DFT results

HSE06 run on ZrV2C [P63/mmc] finished: DOS within ~0.2 eV of EF = 0.809 states/eV per atom